Q: What does PET-OMat-S (machine-learned potential) give for Cu$_2$LuYC$_2$ [Fmmm]?
A: The Hill-averaged shear modulus G$_H$ is 58.63 GPa, the VRH Young's modulus is 151.4 GPa, the highest zone-center phonon frequency of the computed cell is 827.6 cm⁻¹, the E$_{mix}$ (ref. YCuC and LuCuC, both P42/mmc) is 2.290 meV/atom, the Poisson's ratio (Voigt–Reuss–Hill average) is 0.291 and the longitudinal acoustic velocity (polycrystalline average) is 5.182 km s⁻¹.

Q: What does PET-OMat-S (machine-learned potential) give for Ga$_4$InAu$_3$Ca$_2$ [P$\bar{4}$m2]?
A: The Hill-averaged shear modulus G$_H$ is 15.37 GPa, the VRH Young's modulus is 42.67 GPa, the elastic stiffness coefficient c$_{11}$ is 73.50 GPa, the elastic stiffness coefficient c$_{12}$ is 50.49 GPa, the elastic stiffness coefficient c$_{13}$ is 60.93 GPa and the elastic stiffness coefficient c$_{33}$ is 94.21 GPa.

Q: What does EAM (force field) give for Cu$_4$PtNiCo [C2/c]?
A: The Hill-averaged shear modulus G$_H$ is 62.40 GPa, the VRH Young's modulus is 166.2 GPa, the highest zone-center phonon frequency of the computed cell is 296.7 cm⁻¹, the E$_{mix}$ (ref. CoPt$_2$Cu$_4$ and CoNi$_2$Cu$_4$, both Immm) is -1.227 meV/atom, the Poisson's ratio (Voigt–Reuss–Hill average) is 0.332 and the longitudinal acoustic velocity (polycrystalline average) is 4.617 km s⁻¹.

Task: estimate the PET-OMAD-S (machine-learned potential) result for Ti$_4$CSb$_2$ [I4/mmm].
Answer: Hill-averaged shear modulus G$_H$ 39.34 GPa, VRH Young's modulus 104.9 GPa, elastic stiffness coefficient c$_{11}$ 180.3 GPa, elastic stiffness coefficient c$_{12}$ 72.17 GPa, elastic stiffness coefficient c$_{13}$ 49.60 GPa and elastic stiffness coefficient c$_{33}$ 239.8 GPa

Q: What does MACE-MPA-0 (machine-learned potential) give for Ag$_5$MgSr [I$\bar{4}$m2]?
A: The Hill-averaged shear modulus G$_H$ is 21.84 GPa, the VRH Young's modulus is 57.51 GPa, the elastic stiffness coefficient c$_{11}$ is 83.56 GPa, the elastic stiffness coefficient c$_{12}$ is 46.50 GPa, the elastic stiffness coefficient c$_{13}$ is 28.28 GPa and the elastic stiffness coefficient c$_{33}$ is 97.29 GPa.

Task: estimate the SevenNet-0 (machine-learned potential) result for Ag$_2$GeTe$_3$ [Cmc2$_1$].
Answer: Hill-averaged shear modulus G$_H$ 6.74 GPa, VRH Young's modulus 19.05 GPa, highest zone-center phonon frequency of the computed cell 211.8 cm⁻¹, Poisson's ratio (Voigt–Reuss–Hill average) 0.413, longitudinal acoustic velocity (polycrystalline average) 2.811 km s⁻¹ and aggregate shear-wave velocity V$_S$ 1.083 km s⁻¹

Q: What does PET-OMat-S (machine-learned potential) give for IrHf$_4$As [P4/mcc]?
A: The Hill-averaged shear modulus G$_H$ is 57.23 GPa, the VRH Young's modulus is 150.0 GPa, the elastic stiffness coefficient c$_{11}$ is 200.9 GPa, the elastic stiffness coefficient c$_{12}$ is 104.9 GPa, the elastic stiffness coefficient c$_{13}$ is 86.51 GPa and the elastic stiffness coefficient c$_{33}$ is 232.8 GPa.

Task: estimate the PET-OMAD-S (machine-learned potential) result for GaRuMg$_2$ [P6$_3$/mmc].
Answer: Hill-averaged shear modulus G$_H$ 38.23 GPa, VRH Young's modulus 100.3 GPa, elastic stiffness coefficient c$_{11}$ 162.4 GPa, elastic stiffness coefficient c$_{12}$ 95.93 GPa, elastic stiffness coefficient c$_{13}$ 53.78 GPa and elastic stiffness coefficient c$_{33}$ 107.5 GPa